Computed values

[HSE06] Si, interstitial rhenium (Re_i), charge -1, spin 1, about Td symmetry, nucleus: Re with 10 Si at 2.46 to 2.71 Å, part of the defect and with the most spin (remark: sensitive to the k-mesh): net spin on the atom (in its Voronoi cell) = 0.596 electrons, net s spin on the atom (in its PAW sphere) = 0.008 electrons, net p spin on the atom (in its PAW sphere) = 0.005 electrons, net d spin on the atom (in its PAW sphere) = 0.570 electrons